{"formula": "excess sulfur atom in a-WN", "case": "mean over sampled cells, zero-point vibrations neglected", "xc": "PBEsol on rescaled r2SCAN geometries", "remark": "not checked against measurements; the glass itself settled at a site, which makes this unsure; a most stable site has a host atom moved to another place, and a lower one may have been missed; a learned potential made the glass", "incorporation energy per atom at the most stable site (triplet S2 gas reference) [eV]": -1.28}
{"formula": "a-InGaZnO4 (cooling rate 270 K/ps)", "case": "O atom (neighbours Ga at 1.84 Å (which has 4 O), Zn at 1.86 Å (4 O), Zn at 1.94 Å (4 O); 2.43 Å from the defect) at an O vacancy with one H 2.1 Å away (charge -1; as H on metal; the missing O was bonded to 1 Ga and 3 Zn; the metals nearest to the vacant site are Ga at 1.7 Å, Zn at 1.8 Å, Zn at 2.0 Å, Zn at 2.6 Å and Zn at 2.7 Å)", "xc": "LAK ΔSCF on r2SCAN geometries", "remark": "not checked against measurements; a learned potential made the glass; it may ionize in a larger cell; metals trap two of the electrons, and in HSE06 such forms are almost never as stable as charge +1; includes a lasting rearrangement of the glass; without the cell's charged background, about 0.2 eV higher per unit of positive charge", "O 1s core-level shift (CLS) from the mean O binding energy in the pristine film [eV]": -0.22}
{"formula": "Int-2 in the breaking of the silicon–germanium bond of SiH(OH)2–GeH3 (cluster model for SiGe) by aqueous HF2⁻ with NH4⁺", "case": "3 further explicit waters, etchant at 1 mol/L, its parts already together, associative path; at this point: with the bond broken and a new group on the center", "xc": "B3LYP-D4/C-PCM", "interatomic distance r(Si-Ge) for the bond to the departing group [Å]": 6.182, "d(Si–F) of the new bond [Å]": 1.625, "angle between the newly formed bond and the leaving-group bond [°]": 94}
{"formula": "monoclinic HfO2(010) between Mo(110) electrodes", "case": "Hf atom (bonded to 6 O at 2.10 to 2.29 Å and 1 N at 2.20 Å; bonded to the added N; 2.9 Å into the monoclinic HfO2(010) from the electrode's outer plane) at N on O's site (1.4 Å outside the electrode's outer plane) in a stack", "xc": "LAK ΔSCF on r2SCAN geometries", "remark": "atoms' shifts narrowly missed their lab check; one small model of the interface; without the defect, a final state screened by an electron from the metal, up to 1 eV under the poorly screened one; a final state screened by an electron from the metal, up to 1 eV under the poorly screened one; the frozen core made Hf's shifts 21% too large in test molecules", "Hf 4f BE shift vs. the same atom without the defect [eV]": -0.29}
{"formula": "amorphous In-Ga-Zn oxide (In:Ga:Zn = 1:1:2)", "case": "In atom (bonded to 5 O; 3.83 Å from the defect) at an O vacancy (charge +2; the missing O was bonded to 1 Ga and 3 Zn; nearest metals Zn at 1.7 Å, Zn at 2.4 Å, Ga at 2.4 Å, Zn at 3.0 Å and Ga at 3.3 Å)", "xc": "LAK on r2SCAN geometries", "remark": "such values missed their lab check, which had only other elements; a learned potential made the glass; includes a lasting rearrangement of the glass", "¹¹⁵In quadrupolar coupling constant C_Q [MHz]": 301}
{"formula": "HfZrO4", "sg": "Pc, No. 7", "case": "lanthanum–vacancy defect pair (La(Zr)–V(O)), polar orthorhombic phase, Hf and Zr in alternate (001) planes, charge -3, on the O site with 2 Zr at 2.04 to 2.16 Å and 1 Hf at 2.13 Å, atom: O with 2 Hf at 2.09 to 2.21 Å, 1 Zr at 2.16 Å and 1 La at 2.53 Å, 2.5 Å from the defect", "xc": "HSE06 ΔSCF on r2SCAN geometries", "remark": "such values missed their lab check", "O 1s binding energy shift with respect to the corresponding site in the pristine bulk [eV]": -0.78, "O 1s BE shift referenced to the mean over O sites in the pristine host [eV]": -0.55}
{"formula": "Zn on Hf's site near the interface of amorphous HfO2 on amorphous InGa3Zn2O8", "case": "0.1 Å into the amorphous InGa3Zn2O8 from interface 1, at a site bonded to 6 O", "xc": "HSE06", "remark": "one site in one model", "total spin moment in charge state +2 [μ_B]": 0.00, "closest-neighbor bond length of the Zn atom, to O, charge state +2 [Å]": 1.957, "intrinsic atomic orbital charge, Zn atom, q = +2 [e]": 1.50}
{"formula": "pristine (111) facet of Pt", "case": "ordered monolayer of the amine C18H39N (R-NH2 → RNH2*, R = octadecyl), 4.28 molecules per square nanometre, with 2 in the computational cell", "xc": "optB88-vdW on rev-vdW-DF2 geometries", "remark": "not checked against measurements", "monolayer formation energy per molecule from the uncoated substrate and the vapor (negative values favorable) [eV]": -3.07}
{"formula": "monoclinic HfO2", "case": "iridium substituting for hafnium (Ir(Hf)), charge +2, spin 3/2, about C1 symmetry, nucleus: O with 1 Ir at 1.86 Å and 2 Hf at 2.17 to 2.23 Å, 1.86 Å from the atom with the most spin", "xc": "PBEsol on HSE06 geometries", "remark": "the ground state is unsure", "¹⁷O isotropic hyperfine coupling constant [MHz]": -4.59, "anisotropic part b of the ¹⁷O hyperfine interaction (A∥ = a_iso + 2b) [MHz]": 7.78, "¹⁷O C_Q [MHz]": -4.73, "net unpaired spin inside the atomic Voronoi polyhedron [electrons]": 0.295}
{"formula": "pristine p(2×2)-reconstructed Ge(100) with buckled dimers", "case": "N atom (in C2H6N; bonded to 2 C, and to Ge of the surface) of the adsorbed product of the step Sn(NMe2)4 → Sn(NMe2)3* + NMe2*, θ = 0.78 nm⁻²", "xc": "r2SCAN ΔSCF on r2SCAN+rVV10 geometries", "remark": "not checked against measurements; the product may have lower forms", "N 1s BE shift vs. N bonded to 2 C and Sn in Sn(NMe2)4(g) [eV]": -0.72, "initial-state shift ΔE_init(N 1s) relative to N bonded to 2 C and Sn in a free Sn(NMe2)4 molecule [eV]": 0.98, "final-state contribution to the N 1s core-level shift vs. N bonded to 2 C and Sn in gas-phase Sn(NMe2)4 [eV]": -1.70}
{"formula": "an extra Ca atom in amorphous Zr2Al2O7", "case": "Fermi level at mid-gap", "xc": "PBEsol on r2SCAN geometries", "remark": "not checked against measurements; a learned potential made the glass", "preferred charge state [e]": 2}
{"formula": "non-crystalline SnO2", "case": "reaction Sn-O + NH3 → Sn-NH2 + H-O of one molecule with one Sn-O bond, initial state with the molecule next to one typical site: 2.07 Å bond, target Sn with 5 O neighbors, leaving O with 3 Sn neighbors, angles to the bond 113° and 128°", "xc": "r2SCAN+rVV10", "remark": "a learned potential made the glass; other bonds change too", "distance of the departing oxygen atom from the attacked tin atom [Å]": 2.04, "d(Sn–N) between the attacked atom and the N from the molecule [Å]": 3.47, "separation between the incoming molecule's N and the transferred H [Å]": 1.03, "O···H distance (leaving atom to transferred atom) [Å]": 2.91}
{"formula": "p(2×1)-O/Mo(110) (0.5 ML, threefold hollow)", "case": "surface Mo atom (bonded to 2 O and 10 Mo, and to Cl of the adsorbate; 1.1 Å below the adsorbate-free surface's top heavy atom; one of 2 alike) beside intact adsorbed WCl5, θ = 0.89 nm⁻²", "xc": "RPBE ΔSCF on r2SCAN+rVV10 geometries", "remark": "its lab check passed, but had no case like this; partly dissociated, with a bond stretched by over 18%; at best metastable, as a reacted form is lower", "Mo 3d5/2 core-level binding energy relative to E_F (calibrated against one experimental peak) [eV]": 228.22, "ΔE_B(Mo 3d5/2) relative to the substrate line [eV]": 0.33}
{"formula": "amorphous In-Zn-O with In:Zn = 2:1", "case": "H atom (neighbours In at 1.91 Å (which has 3 O), In at 1.93 Å (5 O); nearest O at 2.67 and 2.69 Å) at an O vacancy with one H 2.5 Å away (charge -1; as H on metal; the missing O was bonded to 4 In; the metals nearest to the vacant site are In at 1.6 Å, In at 1.9 Å, In at 2.4 Å, In at 2.6 Å and Zn at 3.6 Å)", "xc": "r2SCAN", "remark": "such values missed their lab check, which had only other elements; a learned potential made the glass; it may ionize in a larger cell; metals trap two of the electrons, and in HSE06 such forms are almost never as stable as charge +1", "²H quadrupolar coupling constant (C_Q) [MHz]": 0.040, "EFG tensor asymmetry": 0.44}
{"formula": "O3 adsorbed on an α-cristobalite SiO2(101) slab carrying 4.9 Si-H per nm²", "case": "coverage 0.61 per nm², reacted: split into OH (with H from the surface, on Si) and O2H (with H from the surface, on Si), 1 O-O bond opened", "xc": "ωB97M-V//r2SCAN+rVV10", "remark": "not checked against measurements; other products may be lower", "adsorption energy of the reacted state relative to the gas-phase molecule (negative if exothermic) [eV]": -8.33}
{"formula": "zinc blende GaN with Li on 8.33% of the cation sites and P on 8.33% of the cation sites", "case": "stress-free, one quasi-random Ga40Li4P4N48 cell", "xc": "r2SCAN+rVV10", "effective CN of N": 3.6, "mean bond length around N [Å]": 1.889}
{"formula": "AlN(10-10), with one NH2 on each top Al and one H on each top N", "case": "band of the wag of NH2 bonded to Al and Hf (mixed with the bend of NH bonded to three Al; one mode per cell) at the reacting site after the step N-H* + N-Hf(NH2)3* → (N)2Hf(NH2)2* + NH3 (earlier: HfCl4 binds at N-H and loses Cl as HCl, then NH3 replaces the grafted group's Cl with NH2, releasing HCl (three times)), 0.9 nm² cell", "xc": "rev-vdW-DF2", "remark": "the product may have lower forms", "harmonic vibrational frequency [cm^-1]": 887}
{"formula": "amorphous Ga2O3 (a-Ga2O3)", "case": "O atom (neighbours Ga at 1.85 Å (which has 5 O), Ga at 1.87 Å (4 O), Ga at 1.95 Å (5 O); 2.57 Å from the defect) at an O vacancy holding one H (charge -1; as H on metal; the missing O was bonded to 3 Ga; nearest metals Ga at 1.7 Å, Ga at 1.7 Å, Ga at 2.0 Å, Ga at 3.3 Å and Ga at 3.3 Å)", "xc": "HSE06 ΔSCF on r2SCAN geometries", "remark": "not checked against measurements; a learned potential made the glass; metals trap two of the electrons; without the cell's charged background, about 0.2 eV higher per unit of positive charge", "O 1s core-level shift (CLS) from the mean O binding energy in the pristine film [eV]": -0.13}
{"formula": "tetragonal HfSiO4", "sg": "I41/amd, No. 141", "case": "fluorine–hydrogen defect pair (F(O)–H(i)), charge -1, spin 1/2, about C1 symmetry, nucleus: Si with 1 H at 1.47 Å, 3 O at 1.65 to 1.67 Å and 1 F at 1.98 Å, 3.59 Å from the atom with the most spin", "xc": "DD-PBE0 on HSE06 geometries", "remark": "this charge is never the stable one; the isotropic part lacks core polarization", "²⁹Si a_iso [MHz]": -121, "anisotropic ²⁹Si hyperfine constant b (A∥ = a + 2b) [MHz]": -3.04}
{"formula": "uncovered (111) face of CoSi2 with a terminal silicon–cobalt–silicon trilayer", "case": "surface Si atom (bonded to 3 Co and 3 Si, and to Ti of the adsorbate; level with the adsorbate-free surface's top heavy atom) beside intact adsorbed TiBr4, θ = 0.91 nm⁻²", "xc": "r2SCAN+rVV10", "remark": "partly dissociated, with a bond stretched by over 18%; at best metastable, as a reacted form is lower", "minimum bond distance r_min(Si–Co) [Å]": 2.23, "largest bonded Si–Co distance [Å]": 2.28, "smallest bonded Si–Si distance [Å]": 2.60, "d_max(Si–Si) [Å]": 2.61, "silicon–titanium bond distance to the adsorbate [Å]": 3.04}
{"formula": "Fe_Ga defect near the interface between amorphous Al2O3 and the amorphous InGaZnO4 beneath it", "case": "a-InGaZnO4 side, 0.4 Å from interface 2, site with 5 O nearest neighbors", "xc": "HISS", "remark": "one site in one model; the glass itself may hold the carrier", "ε(0/-1) − E_VBM, a-InGaZnO4 [eV]": 3.18}
{"formula": "rhombohedral LiTaO3", "sg": "R3c, No. 161", "case": "LiNbO3-type, equibiaxial tensile strain in the (0001) plane, relaxed along the plane normal", "xc": "r2SCAN", "remark": "the structure may change to another form before the highest stress; past the first instability in r2SCAN", "volumetric strain under a biaxial strain of 12.8% [%]": 23.4, "volumetric strain under a biaxial strain of 13% [%]": 23.8, "volumetric strain under a biaxial strain of 13.2% [%]": 24.2, "volumetric strain under a biaxial strain of 13.5% [%]": 24.4, "volumetric strain under a biaxial strain of 13.8% [%]": 24.6, "volumetric strain under a biaxial strain of 14% [%]": 24.9}
{"formula": "amorphous 1:3:6 indium-gallium-zinc oxide", "case": "In atom (bonded to 5 O and 1 H; to 6 O without the defect; 2.30 Å from the defect) at an O vacancy holding one H (charge +1; as H on metal; the missing O was bonded to 3 In and 1 Zn; nearest metals In at 2.2 Å, In at 2.5 Å, Zn at 2.5 Å, In at 2.5 Å and In at 3.0 Å)", "xc": "HSE06 on r2SCAN geometries", "remark": "such values missed their lab check, which had only other elements; a learned potential made the glass; the sign means little, as η is near 1", "¹¹⁵In quadrupolar coupling constant C_Q [MHz]": 198}
{"formula": "clean GaN(10-10) surface", "case": "N atom (bonded to N and Ga of the surface) of reacted NF3 (split into N2 (with N from the slab, on Ga) and 3 × F (on Ga)), θ = 1.01 nm⁻²", "xc": "r2SCAN+rVV10", "remark": "other products may be lower", "d(N_ads–N_surf) [Å]": 1.09, "adsorbate–surface N–Ga bond length [Å]": 2.30, "perpendicular height above the outermost heavy atom of the adsorbate-free substrate [Å]": 2.0}
{"formula": "monoclinic ZrO2", "sg": "P21/c, No. 14", "case": "fluorine–lanthanum defect pair (F(O)–La(Zr)), charge 0, on the O site with 3 Zr at 2.05 to 2.16 Å, atom: O with 2 Zr at 1.99 to 2.11 Å and 1 La at 2.25 Å, 2.3 Å from the defect", "xc": "r2SCAN", "net Bader charge on O in the ground state [e]": -1.29, "change in O Bader charge relative to the perfect crystal [e]": 0.01}
{"formula": "clean InN(000-1)-2×2 with In adatoms", "case": "reaction CH4(g) → CH3* + H* (dissociative adsorption; CH3 goes to the In adatom and H to the N rest atom) at an adatom and the nearest rest atom (bare In and bare N), 1.30 nm² cell", "xc": "HSE06-D3(BJ)//r2SCAN+rVV10", "remark": "r2SCAN+rVV10 missed its lab check on barriers; a spin crossing wasn't calculated", "E_a from the adsorbed state [eV]": 0.53, "apparent activation energy (TS relative to the separated reactants) [eV]": 0.27, "barrier for the reverse reaction [eV]": 2.82, "E_a,overall (largest energy increase from any state to a later one) [eV]": 0.53}
{"formula": "α-Al2O3", "case": "carbon–germanium defect pair (C(Al)–Ge(Al)), charge -1, spin 1/2, about C3 symmetry, nucleus: O with 4 Al at 1.84 to 1.98 Å, 4.13 Å from the atom with the most spin, mean of 3 alike", "xc": "HSE06", "remark": "this charge is never the stable one", "¹⁷O isotropic hyperfine coupling constant [MHz]": -4.29, "anisotropic part b of the ¹⁷O hyperfine interaction (A∥ = a_iso + 2b) [MHz]": -0.69, "¹⁷O C_Q [MHz]": 2.31, "asymmetry parameter of the electric-field-gradient (EFG) tensor": 0.80, "net unpaired spin inside the atomic Voronoi polyhedron [electrons]": 0.004, "net p-electron spin within the atom's projector augmented-wave sphere [electrons]": 0.003}
{"formula": "aqueous GeH2(OH)-SeGeH3 + OH⁻ reaction (Ge–Se cleavage, GeSe cluster model)", "case": "adduct-free direct pathway, 1 M etchant, 3 added explicit waters", "xc": "ωB97M-V/SMD//B3LYP-D4", "remark": "this method missed its lab check", "ΔE‡_elec(gas) contribution to ΔG‡ (25 °C) [kJ mol⁻¹]": -97.0, "contribution of implicit solvation to the free energy of activation at 25 °C [kJ mol⁻¹]": 73.8, "vibrational zero-point term in the activation Gibbs energy at T = 25 °C [kJ mol⁻¹]": 6.5, "thermal enthalpy term ΔH‡_therm of the Gibbs energy of activation at 25 °C [kJ mol⁻¹]": -3.7, "−TΔ‡S (25 °C) [kJ mol⁻¹]": 61.8}
{"formula": "non-crystalline As2Se3", "case": "reaction As-As + HCl → As-Cl + H-As of one molecule with one As-As bond, at one 2.55 Å bond picked for a low transition state, with the attacked As bonded to 2 Se and 1 As, and the leaving As to 1 Se and 2 As at angles of 85° and 101° to the bond, in the product", "xc": "r2SCAN+rVV10", "remark": "a learned potential made the glass", "internuclear distance r(As–As), attacked atom to leaving atom [Å]": 4.05, "d(As–Cl) between the attacked atom and the Cl from the molecule [Å]": 2.23, "separation between the incoming molecule's Cl and the transferred H [Å]": 4.71, "As···H distance (leaving atom to transferred atom) [Å]": 1.53}
{"formula": "the reaction IrCl(CO)3* → Ir(CO)3* + Cl* on Ir(111) precovered with 7.8 Si per nm²", "case": "1.03 nm² cell", "xc": "harmonic transition-state theory on r2SCAN+rVV10//rev-vdW-DF2", "remark": "the same calculation in rev-vdW-DF2 missed its lab check on clean surfaces' barriers; the surface itself rearranges; may be too fast, as any rise to the separated fragments isn't counted", "log10 of the reactive sticking coefficient at 300 °C": 0.0}
{"formula": "cubic Ni3Al", "sg": "Pm-3m, No. 221", "case": "AuCu₃-type structure, shear strain on (111) in [-1-12], with all other stresses allowed to relax", "xc": "PBEsol", "remark": "past the first instability in PBEsol", "minimum Ni–Ni distance at maximum stress among atoms that are neighbors in the unstrained crystal [Å]": 2.32, "d_max(Ni–Ni) at peak stress over the neighbour pairs of the undeformed lattice [Å]": 2.78, "shortest Ni–Al bond length at peak stress among bonds present in the unstrained crystal [Å]": 2.32, "maximum Ni–Al bond length at peak stress (bonds as defined in the unstrained crystal) [Å]": 2.78}
{"formula": "pristine (111) facet of Rh", "case": "ordered monolayer of the phosphonic acid C11H26NO3P (R-PO(OH)2 → RPO3H* + ½ H2, R = 11-aminoundecyl), 4.6 molecules per square nanometre, with 2 in the computational cell", "xc": "r2SCAN+rVV10 on rev-vdW-DF2 geometries", "remark": "not checked against measurements", "monolayer formation energy per molecule from the uncoated substrate and the vapor (negative values favorable) [eV]": -2.70, "work function of the unfunctionalized surface [eV]": 5.25}